ωB97M-V/C-PCM//B3LYP-D4 run on the aqueous cleavage of the Si-N bond of Si(NH2)2(OH)-NHSiH3 (a cluster model of silicon nitride) by acid hydrolysis with H3O⁺, 1 further explicit water, etchant at 1 mol/L, associative path (remark: this method missed its lab check; probably overstates the barrier, as another protonated group would leave first; with so few waters the barrier may be far off; ωB97M-V's Si-N barriers are far below those from measured etch rates) finished: Gibbs energy barrier at 25 °C (largest rise from the reactants or any minimum reached first) = 102.7 kJ/mol, log10 of the Eyring rate per bond in s⁻¹ (25 °C, 1 mol/L of etchant) = -5.2
PBEsol ΔSCF on r²SCAN+rVV10 geometries run on bare GaAs(110), N atom (in N2, which has no bond to the surface; bonded to N; one of 2 alike) of reacted N2O (split into N2 (with no bond to the surface) and O (on Ga)), coverage 0.74 per nm² (remark: not checked against measurements; other products may be lower; less sure, as electrons probably drifted into a level that the hole pulls down; a charge-transfer final state, so the main line may lie higher) finished: core-level N 1s binding-energy shift (relative to N bonded to N in gaseous N2O) = -2.48 eV
HSE run on Si vacancy with 2 N in place of 2 C beside it near the interface of SiO2 on the polar faces of 4H-SiC, 3.2 Å from the SiO2/4H-SiC(0001) Si-face interface (interface 1), on the 4H-SiC side (remark: one site in one model; this method missed its lab check) finished: transition level above valence band of 4H-SiC (-1/-2) = 2.20 eV
HSE06 ΔSCF on r²SCAN geometries run on hafnon (HfSiO4), oxygen vacancy complexed with the oxygen vacancy, charge -2, atom: Si with 3 O at 1.71 to 1.73 Å, 1.3 Å from the defect (remark: such values missed their lab check; the frozen core may make Si's shifts 10 to 20% too large) finished: core-level Si 2p binding-energy shift (relative to the perfect crystal) = -2.16 eV
r²SCAN+rVV10 with HSE06 band edges run on sphalerite-type CdTe, substitutional bromine impurity at the tellurium site, optimal growth conditions for doping, Br at -1.57 eV and Te at -1.03 eV on a chemical-potential scale where the pure elements are 0 (remark: not checked against measurements) finished: formation energy with Fermi level at valence band top (charge +1) = -0.56 eV, formation energy with Fermi level at valence band top (charge -1) = 3.03 eV, formation energy with Fermi level in mid gap = 0.23 eV
r²SCAN on HSE06 geometries run on baddeleyite (ZrO2), substitutional fluorine impurity at the oxygen site complexed with a substitutional nitrogen impurity at the oxygen site, charge +1, spin 1/2, on the O site with 3 Zr at a mean 2.09 Å and the O site with 3 Zr at a mean 2.09 Å, about C1 symmetry, nucleus: O with 3 Zr at 2.05 to 2.19 Å, 2.8 Å from the atom with the most spin (remark: this charge is never the stable one; in a test radical the isotropic part was over 25% off the all-electron value) finished: isotropic ¹⁷O hyperfine coupling a = -11.6 MHz, axial ¹⁷O hyperfine coupling b (A∥ = a + 2b) = -5.93 MHz
r²SCAN+rVV10//rev-vdW-DF2 run on CH3CH2OH* → CH2CH2OH* + H* on Ru(0001) precovered with 1.3 cod nm⁻², 1.59 nm² cell, cod: 1,5-cyclooctadiene (remark: the same calculation in rev-vdW-DF2 missed its lab check on clean surfaces' barriers; it binds differently on the clean surface; the clean surface's cell may differ in width) finished: energy of the transition state less that on the clean surface, both relative to the gas = 0.27 eV
r²SCAN + T-matrix and Boltzmann transport run on zinc-blende SiC, substitutional magnesium impurity at the carbon site, +1 charge state, spin 1/2, Mg relaxed to an interstitial-like position next to its vacated site, excluding scattering by free carriers (remark: this method missed its lab check on dopants that give free carriers; the defect's scattering is probably a little low; leaves out scattering by the defect's spin or reorientation; may not be converged in the phonon mesh; rough, as it's largely extrapolated to long waves; rough, as its electronic state depends on the k-points) finished: lattice thermal conductivity at 300 K (1e21 defects/cm³) = 48.8 W/(m K)
r²SCAN run on a-InGaO (In:Ga = 2:1), O atom (bonded to 2 In and 1 Ga; 2.53 Å from the defect) at interstitial H (charge -1; as H on metal; nearest metals In at 1.8 Å, In at 1.8 Å, Ga at 3.0 Å, Ga at 3.1 Å and In at 3.3 Å) (remark: not checked against measurements; a learned potential made the glass; usually not the lowest form at this charge; without the cell's charged background, about 0.2 eV higher per unit of positive charge; with the core hole its sign may differ) finished: initial-state O 1s binding-energy shift (relative to its element's mean in the defect-free film) = -0.10 eV, initial-state O 1s binding-energy shift (relative to the same atom without the defect) = -0.17 eV
r²SCAN run on amorphous In-Ga-Zn oxide (In:Ga:Zn = 1:4:1), O atom (bonded to 3 Ga; 3.63 Å from the defect) at an O vacancy holding one H (charge -1; as H on metal; the missing O was bonded to 2 Ga and 1 Zn; nearest metals Zn at 1.6 Å, Ga at 1.7 Å, Ga at 1.9 Å, Ga at 3.2 Å and Ga at 3.2 Å) (remark: not checked against measurements; a learned potential made the glass; metals trap two of the electrons, and in HSE06 such forms are almost never as stable as charge +1; without the cell's charged background, about 0.2 eV higher per unit of positive charge; with the core hole its sign may differ) finished: initial-state O 1s binding-energy shift (relative to its element's mean in the defect-free film) = 0.85 eV, initial-state O 1s binding-energy shift (relative to the same atom without the defect) = -0.04 eV
ωB97M-V/C-PCM//B3LYP-D4 run on the aqueous cleavage of the Sn-O bond of Sn(OH)3-OSn(OH)3 (a cluster model of SnO2) by acetic acid, 3 further explicit waters, etchant at 1 mol/L, a path on which the metal first binds the new group (remark: this method missed its lab check; the metal has fewer neighbors than in many solids, so may react far more easily than its film; the metal may hold too few waters; ωB97M-V's barriers on metals are below measured ones; forms with a further bridge, which can be much lower, were left out) finished: Gibbs energy barrier at 25 °C (largest rise from the reactants or any minimum reached first, even off the path) = 56.1 kJ/mol, log10 of the Eyring rate per bond in s⁻¹ (25 °C, 1 mol/L of etchant) = 3.0
r²SCAN with half a core hole run on In-Ga-Zn oxide (amorphous, 4:1:1 metal atomic ratio), O atom (neighbours Ga at 1.94 Å (which has 5 O), In at 2.11 Å (5 O), In at 2.13 Å (5 O)), quenched structure 5, no defects, broadening of 1 eV, energy axis shifted so the ZnO peak matches experiment (remark: not checked against measurements; a learned potential made the glass) finished: peak cross-section of the O K-edge absorption (1st of 4 peaks) = 0.85 Mb, peak cross-section of the O K-edge absorption (2nd of 4 peaks) = 0.84 Mb, peak cross-section of the O K-edge absorption (3rd of 4 peaks) = 0.85 Mb, peak cross-section of the O K-edge absorption (4th of 4 peaks) = 0.47 Mb
r²SCAN run on a-InGaO (In:Ga = 1:2), Ga atom (bonded to 5 O; 3.41 Å from the defect) at an O vacancy holding one H (charge +1; as H on metal; the missing O was bonded to 1 In and 3 Ga; nearest metals Ga at 1.9 Å, Ga at 1.9 Å, Ga at 2.2 Å, In at 2.3 Å and Ga at 3.4 Å) (remark: not checked against measurements; a learned potential made the glass; without the cell's charged background, about 0.2 eV higher per unit of positive charge; with the core hole its sign may differ) finished: initial-state Ga 1s binding-energy shift (relative to its element's mean in the defect-free film) = -0.06 eV, initial-state Ga 1s binding-energy shift (relative to the same atom without the defect) = 0.14 eV
RPBE//rev-vdW-DF2 run on the reaction CH2CN* → CHCN* + H* on Al/Ru-terminated RuAl(110) (remark: not checked against measurements) finished: reaction energy (each species adsorbed separately) = 0.26 eV
rev-vdW-DF2 run on CF2C(O)CHC(CF)O adsorbed on Al/Cu-terminated η2-CuAl(001) (axes b < c < a) finished: shortest bond from adsorbate O to surface Al = 1.81 Å, shortest bond from adsorbate C to surface Al = 2.05 Å, shortest bond from adsorbate F to surface Al = 1.97 Å, longest O-C bond length within the adsorbate = 1.35 Å, longest C-C bond length within the adsorbate = 1.55 Å, longest C-F bond length within the adsorbate = 1.55 Å
harmonic transition-state theory on optB88-vdW//rev-vdW-DF2 run on the reaction CH3CH(CH3)OH* → CH3C(CH3)OH* + H* on Mo(110) precovered with 3.6 PF3 per nm², 1.12 nm² cell (remark: the same calculation in rev-vdW-DF2 missed its lab check on clean surfaces' barriers; may be too fast, as any rise to the separated fragments isn't counted) finished: log10 of the forward rate constant in s⁻¹ (200 °C) = 2.2, log10 of the forward rate constant in s⁻¹ (300 °C) = 4.0, log10 of the forward rate constant in s⁻¹ (400 °C) = 5.2
r²SCAN run on VAl3 in I4/mmm, D022 structure, shear on the (001) plane in the [010] direction, remaining stresses relaxed to zero finished: volume change (at 21% shear strain) = 3.8 %
PBEsol on HSE06 geometries run on wurtzite ZnO in P63mc, Pt on Zn's site, charge -1, spin 1/2, about Cs symmetry, nucleus: Zn with 4 O at 1.95 to 2.02 Å, 3.73 Å from the atom with the most spin (remark: the isotropic part lacks core polarization) finished: isotropic ⁶⁷Zn hyperfine coupling a = 11.4 MHz, axial ⁶⁷Zn hyperfine coupling b (A∥ = a + 2b) = 0.96 MHz
r²SCAN on r²SCAN+rVV10 geometries run on SrTiO3 (amorphous), reaction Sr-O + HCl → Sr-Cl + H-O of one molecule with one Sr-O bond, at a 2.44 Å bond chosen for low product energy, attacked Sr: 7 O, leaving O: 1 Ti + 3 Sr at 100°, 105° and 111° to the bond (remark: the same calculation in r2SCAN+rVV10 missed its lab check on reaction energies; a learned potential made the glass; other bonds change too; the search is unsure in glasses with a metal; the molecule splits at another bond first; the attacked bond doesn't fully break) finished: reaction energy (from the free gas and the empty glass, negative if favourable) = -1.73 eV
r²SCAN + harmonic transition-state theory run on MoN in Pnma, boron diffusing interstitially, B on the N site with that atom kicked out in the ground state, along the fastest diffusion direction, [001] (remark: not checked against measurements; most of the impurity would be trapped at vacancies, so a measured diffusivity would be lower) finished: log10 of the diffusivity in m²/s (100 °C) = -22.4, log10 of the diffusivity in m²/s (400 °C) = -15.2, log10 of the diffusivity in m²/s (800 °C) = -11.9, activation energy of diffusion (Arrhenius slope at 400 °C) = 1.19 eV, log10 of the diffusion prefactor D0 in m²/s (400 °C) = -6.2
harmonic transition-state theory on optB88-vdW//rev-vdW-DF2 run on the reaction O3* → O2* + O* on Rh(111) precovered with 4.0 Cl per nm², 1.01 nm² cell (remark: the same calculation in rev-vdW-DF2 missed its lab check on clean surfaces' barriers; a stray imaginary mode, so a lower structure may lie near; any barrier to entering the layer is left out; no saddle was found on the path) finished: log10 of the reaction probability per collision from the gas (300 °C, if the layer doesn't block it) = 0.0
transition-state theory on HSE06-D3(BJ)//r²SCAN+rVV10 with a CCSD(T) cluster correction run on a-SiO2 with 4.1 surface OH sites per nm², etch step (*O)3SiF + HF(g) + iPrOH(g) → (*O)2SiF2 + *OH + CH3(CH(CH3)(OH))(g) (HF breaking the Si-O back bond, with iPrOH as the proton's relay), site: Si, initial bonds: F 1.58 Å, O 1.60 Å, O 1.61 Å, O 1.63 Å, bond broken: 1.61 Å, cell area: 1.45 nm² (remark: r2SCAN+rVV10 missed its lab check on barriers; a higher saddle may lie on the way; one patch of a glass that a learned potential made; one site of one small amorphous model; the reference surface relaxed to a lower form; the surface is metastable, as it has a lower form) finished: log10 of the rate constant of crossing the barrier in s⁻¹ (from the adsorbed state, 25 °C) = -8.8, log10 of the rate constant of crossing the barrier in s⁻¹ (from the adsorbed state, 250 °C) = 0.2, log10 of the rate constant of crossing the barrier in s⁻¹ (from the adsorbed state, 600 °C) = 4.9
PBE0-D3(BJ)/SMD//B3LYP-D4 run on water attack on SiH(OH)2-H with Si–H bond rupture in aqueous media, in neat water with 3 additional explicit waters, associative route (remark: this method missed its lab check; the change with temperature is unreliable) finished: log10 of the Eyring rate per bond in s⁻¹ (80 °C, in pure water) = -2.0, log10 of the Eyring rate per bond in s⁻¹ (160 °C, in pure water) = -0.8
DD-PBE0 on HSE06 geometries run on α-Al2O3 in R-3c, tantalum at an interstitial site, charge -1, spin 1, about C1 symmetry, nucleus: Al with 3 O at 1.78 to 1.90 Å, 2.61 Å from the atom with the most spin (remark: this charge is never the stable one; the ground state is unsure) finished: quadrupole coupling eQVzz/h of ²⁷Al = -12.7 MHz, net spin on the atom (in its Voronoi cell) = 0.093 electrons